| Compound | Case | Functional | Remark | Result |
|---|---|---|---|---|
| wurtzite GaN with Mg on 8.33% of the cation sites and O on 8.33% of the anion sites | stress-free, one quasi-random Ga44Mg4N44O4 cell, uniform polarization reversal through the layered hexagonal structure | HSE06 on r2SCAN+rVV10 geometries | not checked against measurements | transition-state energy for polarization switching, relative to the initial polar state 415.7 meV per formula unit |
| the reaction AlH3F* → AlH3* + F* on Al-terminated Al3Ta(110) | - | RPBE//rev-vdW-DF2 | this method puts whole depositions too far uphill | energy of reaction with all species adsorbed separately -0.03 eV |
| initially bare amorphous InGaZnO4, after replacing 12.0 O per nm² by S | reaction O(surface) + 1/2 S2(g) → S(surface) + 1/2 O2(g), 1.16 nm² cell | RPBE//r2SCAN+rVV10 | not checked against measurements; a rebuilt layer, which a real surface needn't reach; one patch of a glass that a learned potential made; the slab may be too thin | mean reaction energy between zero coverage and this coverage 0.85 eV |
| amorphous SiO$_{2}$ surface at a coverage of 4.1 OH per nm² | C atom (in a molecule with no bond to the surface; bonded to 2 C and 2 Co) of intact adsorbed dicobalt hexacarbonyl tert-butylacetylene, coverage 0.69 per nm² | r2SCAN ΔSCF on r2SCAN+rVV10 geometries | not checked against measurements; one small patch, and a learned potential made the glass; the surface is metastable, as it has a lower form | core-level C 1s binding-energy shift (relative to C bonded to 2 C and 2 Co in gaseous CCTBA) -0.61 eV; initial-state part of the C 1s shift (relative to C bonded to 2 C and 2 Co in gaseous CCTBA) 0.02 eV; final-state (screening) part of the C 1s shift (relative to C bonded to 2 C and 2 Co in gaseous CCTBA) -0.63 eV |
| isolated neutral Be–Tc diatomic system | lowest electronic state found, spin-unrestricted | scalar-relativistic r2SCAN | - | twice the total spin projection (2S_z) at 0.8 Å 1; twice the total spin projection (2S_z) at 0.9 Å 1; twice the total spin projection (2S_z) at 1 Å 1; twice the total spin projection (2S_z) at 1.1 Å 3; twice the total spin projection (2S_z) at 1.2 Å 3; twice the total spin projection (2S_z) at 1.5 Å 3 |
| decomposition of surface-bound O$_{2}$ to 2 surface-bound oxygen atoms on Rh(111) already carrying 6.0 O per nm² | 1.01 nm² cell | harmonic transition-state theory on RPBE//rev-vdW-DF2 | any barrier to entering the layer is left out | log10 of the reactive sticking coefficient at 300 °C, neglecting site blocking by the layer -4.0 |
| single Li atom on freestanding 1H-phase TaS$_{2}$ monolayer with two S vacancies on opposite faces at nearest sites | at the transition state for passing through | rev-vdW-DF2 | - | distortion energy of the sheet 3.04 eV |
| surface reaction CH$_{3}$OH_ads → CH$_{3}$_ads + OH_ads on Mo(110) with a F precoverage of 10.7 × 10¹⁴ atoms/cm² | 1.12 nm² cell | r2SCAN+rVV10//rev-vdW-DF2 | the same calculation in rev-vdW-DF2 missed its lab check on clean surfaces' barriers; the layer has a lower arrangement that the search missed; counts from the reactant's rearranged layer; the top may be too high, as its layer is in a higher form than the reactant's; any barrier to entering the layer is left out | TS energy vs. gas-phase reactant -0.24 eV |
| hexagonal cadmium(II) selenide | Y replacing Cd, with the pure elements as reservoirs | r2SCAN+rVV10 with HSE06 band edges | not checked against measurements | ΔH$_{f}$ (E$_{F}$ = E$_{VBM}$ + E$_{g}$/2) -3.02 eV; lowest-formation-energy charge state at midgap 1 e |
| diamond cubic elemental silicon | complex formed by a substitutional Au dopant and F at an interstitial site, charge -1, C1 but nearly Cs symmetry, atom: the defect's F, with 1 Si as neighbours | DFT (r2SCAN) | - | highest local vibrational mode (LVM) frequency with only this atom allowed to move 640 cm-1; Einstein wavenumber along the intermediate principal axis (all other atoms fixed) 191 cm-1; lowest principal Einstein frequency of the atom with the rest of the lattice held fixed 129 cm-1 |
| bare monoclinic-phase HfO$_{2}$ ($\bar{1}$11) substrate | C atom (in C6H16NSi; bonded to 3 H and C; one of 4 alike) of reacted SiH3(NiPr2) (split into C6H16NSi (on O) and H (on Hf)), coverage 0.76 per nm² | r2SCAN ΔSCF on r2SCAN+rVV10 geometries | its lab check passed, but had no case like this; other products may be lower | E$_{B}$(C 1s) (adsorbate-free surface E$_{vac}$ = 0, calibrated to one experimental line) 290.05 eV |
| aqueous cleavage of the Si-N bond of Si(NH2)3-N(SiH3)2 (a cluster model of silicon nitride) by NH2OH (by its O) | 3 further explicit waters, etchant at 1 mol/L, associative path | LC-ωPBE-D3(BJ)/SMD//B3LYP-D4 | this method missed its lab check | Gibbs free energy of the third intermediate (adduct) relative to the separated reactants at 25 °C -6.7 kJ/mol; Gibbs free energy of the fourth transition state (Si-N bond cleavage) relative to the separated reactants at 25 °C 67.2 kJ/mol; G(product complex) − G(separated reactants) at 25 °C -24.9 kJ/mol |